DFT results

Mo3Pd [Pm-3m], on the lattice of Mo3Ni
functional: DFT-PBEsol
lowest optical phonon at the zone centre (negative if imaginary): 193.5 cm⁻¹